LiHfIrGe [F-43m] (+3% shear strain between [001] and [110]) was studied in DFT (PBEsol), where its strain energy per atom equals 4.554 meV per atom and its shear stress σs equals 3.280 GPa.